First-principles data

1. SiO2 on the Si3N4 substrate, added B atom (bonded to 3 N at 1.46 to 1.50 Å; 6.6 Å into the amorphous Si3N4 from the interface) at a Si dangling bond (backed by three N) with B in place of the Si (charge 0; 6.6 Å into the amorphous Si3N4 from the interface) in a stack: HSE06 hybrid DFT (remark: one small model of the interface) IAO partial charge on B in the ground state 0.42 e